Computed values

Calculations on Se hopping along Si⁴⁺-N(for O)-Ge(for Si⁴⁺) in amorphous SiO2, model B (across 2: Si-O-Si 117°) with r2SCAN (VASP, relaxed) yield a ΔE of the hop of -0.520 eV and a hopping barrier of 0.338 eV. With PET-MAD (a learned potential), we obtain for O-covered V(110) under a strain of -1% an adsorption energy of oxygen at a coverage of 1/4 ML of -6.42 eV, an E_ads(O) from 1/4 to 1/2 ML of -5.64 eV, an adsorption energy E_ads of the O added between 1/2 and 1 ML of -4.63 eV and a surface-normal vibrational wavenumber of O at 1/4 ML of 538 cm^-1. With r2SCAN (VASP, relaxed), we obtain for B substituting for Si in atomic plane 3 of the interface between amorphous Ti0.33(Si,Ge)0.67 and Si0.5Ge0.5 (site 2, coordinated by 1 Ge and 3 Si, sample 4) an energy of segregation from the bulk of -0.244 eV, a ΔSBH for electrons of 0.457 eV and a ΔV (doped − undoped) of -10.6 Å³. Calculations on Al hopping along Si²⁺-O-Ge(for Si⁴⁺) at a Si(001)/SiO2 interface, model B (across 21: Si-O-Si 150°) with PET-MAD (a learned potential) yield a ΔE of the hop of -0.826 eV and a hopping barrier of 0.547 eV. With OrbMol (a learned potential, on PBE0 structures), we obtain for attack on F2(HO)Si–OSiH3 by two HF molecules an energy barrier of 0.134 eV and a net energy change on reaction of -0.089 eV. Calculations on the elementary diffusion step of germanium along O–Si(IV)–O at the SiO2/Si(110) interface with -0.1% applied strain (model A, around site 36, Si–O–Si bridge angles 150° and 139°) with PET-MAD (a learned potential) yield a formation energy referenced to the atom in crystalline Si of 3.33 eV and a hopping barrier of 1.00 eV. Calculations on the sulfur atom replacing silicon at film site 15, with 6 titanium and 2 silicon neighbours, in wide sample 8 of an amorphous Ti0.50Si0.50 contact to silicon with r2SCAN (VASP, relaxed) yield an energy of segregation from the bulk of -1.84 eV, a ΔSBH for electrons of 0.0169 eV and a ΔV (doped − undoped) of 3.61 Å³. Calculations on the interfacial P jump in Si(110)/SiO2 (model C, O-Si⁴⁺-O route around site 4, ∠Si-O-Si 129°/130°, strain ε = -6.0%) with HSE yield a formation energy referenced to the atom in crystalline Si of 4.18 eV and a ΔE of the hop of -0.425 eV. Calculations on Ga substituting for Si in atomic plane 3 of the interface between amorphous Ti0.33(Si,Ge)0.67 and Si0.5Ge0.5 (site 1, coordinated by 1 Ge and 3 Si, sample 3) with a tunnelling model on r2SCAN (VASP, unrelaxed) yield a log10 of the specific contact resistivity in Ω·cm² of -9.35. With PET-MAD (a learned potential), we obtain for S hopping along Ge(for Si¹⁺)-Te(for O)-Si⁴⁺ at a Si(111)/SiO2 interface, model C (across 30: Si-O-Si 144°) a ΔE of the hop of 0.109 eV and a hopping barrier of 0.994 eV. Calculations on atomic oxygen on a Ru monolayer on Rh/Ru(0001) at a strain of +1% with BEEF-vdW (Quantum ESPRESSO) yield an adsorption energy of oxygen at a coverage of 1/4 ML of -2.96 eV and a surface-normal vibrational wavenumber of O at 1/4 ML of 469 cm^-1. Calculations on As_Si at the a-Ti0.50Si0.50/Si contact (plane 4, site 4, 4 Si neighbours, sample 14) with a tunnelling model on HSE06 (VASP, unrelaxed) yield a log10 of the specific contact resistivity in Ω·cm² of -9.52.